First-principles data

An O atom (bonded to 1 Ga and 3 Zn at 1.87 to 2.05 Å) in amorphous InGaZnO4 (cooled at 3 K/ps) (defect-free, quenched sample 6) was studied in r2SCAN with semicore states (remark: such values missed their lab check; a learned potential made the glass), where its ¹⁷O NMR quadrupolar coupling parameter C_Q equals -2.86 MHz.
(Ca, Hf) co-substituted perovskite SrTiO<sub>3</sub> (6 Ca on Sr sites and 6 Hf on Ti sites per 8 formula units) (one quasi-random cell, stress-free, space group P1, pseudocubic axes a ≤ b ≤ c) was studied in DFT-LDA (remark: the same calculation in PBEsol on the r2SCAN+rVV10 structure missed its lab check), where its a-axis high-frequency permittivity ε<sub>∞</sub> equals 4.78, its high-frequency dielectric constant along b equals 4.83 and its optical dielectric constant along the c axis equals 4.75.
Within rev-vdW-DF2, Ru(dmpd)2 adsorbed on Ru(0001) (dmpd: 2,4-dimethylpentadienyl) (remark: this method missed its lab check on binding energies) is found to have a ΔG of adsorption at 200 °C and a pressure of 10 Pa, harmonic adsorbate model of -0.21 eV, a ΔG of adsorption at 300 °C and a pressure of 10 Pa, harmonic adsorbate model of 0.07 eV and a ΔG of adsorption at 400 °C and a pressure of 10 Pa, harmonic adsorbate model of 0.34 eV.
An ordered monolayer of the phosphonic acid C12H27O3P (R-PO(OH)2 → RPO3H* + ½ H2, R = dodecyl) on bare Al(111) (3.63 molecules per nm², 1 per cell) was studied in BEEF-vdW on rev-vdW-DF2 geometries (remark: this kind of calculation missed its lab check; such changes were mostly too negative; a thicker slab binds a little more weakly), where its work function shift ΔΦ on coating equals -1.63 eV.
Within HSE06 hybrid DFT, interstitial K in Ga7AlAs8 (F-43m) (an ordered alloy, with the pure elements as reservoirs) (remark: a lower state may be missing; not checked against measurements) is found to have a formation energy with the Fermi level at midgap of 2.63 eV, a most stable charge state with the Fermi level at midgap of 1 e and a formation energy at the VBM for charge state +1 of 1.89 eV.
The (N<sub>O</sub>–Ti<sub>Zr</sub>) defect complex in monoclinic ZrO<sub>2</sub> (P2<sub>1</sub>/c) (in its lowest form at each charge) was studied in HSE06 hybrid DFT (remark: the supercell may bias an open shell's anisotropy; not checked against measurements), where its ε(+3/+2) − E<sub>VBM</sub> at ΔV/V = -1.5% (hydrostatic) equals 1.921 eV, its ε(+3/+2) − E<sub>VBM</sub> at -2% biaxial (001) strain equals 1.916 eV, its (+3/+2) charge transition level above the VBM at -1% strain under uniaxial stress along [100] equals 1.959 eV and its (+3/+2) charge transition level above the VBM at +1% strain under uniaxial stress along [100] equals 1.985 eV.
An In atom (bonded to 5 O; 3.75 Å from the defect) at an O vacancy (charge 0; the missing O was bonded to 4 In; nearest metals In at 2.0 Å, In at 2.1 Å, In at 2.5 Å, In at 2.7 Å and Ga at 3.4 Å) in non-crystalline In–Ga–Zn oxide with [In]:[Ga]:[Zn] = 4:1:1 was studied in r2SCAN meta-GGA (remark: not checked against measurements; a learned potential made the glass; with the core hole its sign may differ), where its initial-state In 1s core-level shift (CLS) from the mean In binding energy in the defect-free film equals -0.26 eV and its initial-state contribution to the In 1s binding energy shift, referenced to the same atom with no defect present equals 0.20 eV.
One impact of a neutral 15 eV Ar atom on free sheet of graphene (incident along the normal, on a line that passes 1.10 Å from C at the top and 1.11 Å from C at the top, slab at 0 K) was studied in r2SCAN molecular dynamics (remark: one trajectory, not a mean), where its kinetic energy of the remaining atoms at the end of the simulation (152 fs) equals 8.59 eV, its final ΔE<sub>pot</sub> (t = 152 fs) equals 4.11 eV and its energy dissipated by the damping representing the surrounding solid by the end of the 152 fs run equals 0.94 eV.